Simulation summary

r²SCAN+rVV10 predicts that Mo3Ga3Ge2As (C2, No. 5) has a rigidity modulus of 125 GPa and an elastic modulus (E) of 304 GPa.

r²SCAN+rVV10 gives the (20-1) surface of As2Se2S (C2/m) a surface energy of 0.31 J m⁻².

r²SCAN+rVV10 gives the strontium magnesium chloride Sr2MgCl6 (P-3, No. 147) a rigidity modulus of 18 GPa and an elastic modulus (E) of 47 GPa.

rev-vdW-DF2 gives TiSi7As8S8 (P1, No. 1) a V/N of 23.2 A^3/atom.

r²SCAN+rVV10 predicts that CuZnBeGaS4 (P2221, No. 17) has a rigidity modulus of 44 GPa and an elastic modulus (E) of 114 GPa.

r²SCAN gives the (110) surface of AgCuSe (C2/m) (remark: perhaps lowered by a distortion) a surface energy of 0.29 J m⁻².

r²SCAN+rVV10 gives intermetallic CsLi2Zn10Al3 (P-62m, No. 189) a V/N of 18.1 A^3/atom.

RPBE predicts that a (001)-oriented surface of intermetallic Fe2Zn (C2/m, No. 12) has an Ead of C using RPBE of 4.12 eV, an Ead of O using RPBE of 0.88 eV and a difference in energy of adsorption (C minus O) at the GGA-RPBE level of 3.25 eV.